First-principles data

* gas-phase fragmentation of CH$_{2}$FCl⁺ to Cl⁺ and neutral CH$_{2}$F: ωB97M-V//ωB97X-D3(BJ) (remark: not checked against measurements) dissociation energy at 0 K 5.13 eV
* the gas-phase dissociation ScCl2(NEtMe)⁻ → ScCl2⁻ + NEtMe: ωB97M-V//ωB97X-D3(BJ) (remark: not checked against measurements) dissociation energy at 0 K 3.37 eV
* gas-phase dissociation TiCl3(OSiMe3)⁻ → TiCl2(OSiMe3)⁻ + Cl: ωB97M-V//ωB97X-D3(BJ) (remark: not checked against measurements) dissociation energy at 0 K 4.80 eV
* the gas-phase dissociation GeMe2Et⁺ → GeMe2⁺ + C2H5: ωB97M-V//ωB97X-D3(BJ) (remark: not checked against measurements) dissociation energy at 0 K 3.52 eV
* the gas-phase dissociation SeOF4⁻ → SeOF3⁻ + F: ωB97M-V//ωB97X-D3(BJ) (remark: not checked against measurements) dissociation energy at 0 K 1.67 eV
* gas-phase dissociation Hf(NMe2)(OMe)⁺ → Hf(OMe)⁺ + NMe2: ωB97M-V//ωB97X-D3(BJ) (remark: not checked against measurements) dissociation energy at 0 K 3.90 eV
* gas-phase elimination of an atomic bromine anion from AsF$_{2}$Br⁻ to leave AsF$_{2}$: ωB97M-V//ωB97X-D3(BJ) (remark: not checked against measurements) dissociation energy at 0 K 0.97 eV
* the gas-phase dissociation ZnEt2(py)⁺ → ZnEt2⁺ + pyridine, py: pyridine: ωB97M-V//ωB97X-D3(BJ) (remark: not checked against measurements) dissociation energy at 0 K 1.71 eV
* gas-phase dissociation ZrCl(OMe)2⁺ → Zr(OMe)2⁺ + Cl: ωB97M-V//ωB97X-D3(BJ) (remark: not checked against measurements) dissociation energy at 0 K 4.73 eV
* removal of one neutral chlorine atom from gaseous HfCl(NH$_{2}$)$_{2}$⁻ to leave Hf(NH$_{2}$)$_{2}$⁻: ωB97M-V//ωB97X-D3(BJ) (remark: not checked against measurements) dissociation energy at 0 K 5.66 eV
* the gas-phase dissociation Ru(CO)3(tBu-dad)⁻ → Ru(CO)3⁻ + tBu-dad, tBu-dad: 1,4-di-tert-butyl-1,4-diazabutadiene: ωB97M-V//ωB97X-D3(BJ) (remark: not checked against measurements) dissociation energy at 0 K 2.10 eV
* gas-phase dissociation Rh(thd)(CO)2⁺ → Rh(CO)2 + thd⁺ (rearranged), thd: 2,2,6,6-tetramethyl-3,5-heptanedionato: ωB97M-V//ωB97X-D3(BJ) (remark: not checked against measurements) dissociation energy at 0 K 2.43 eV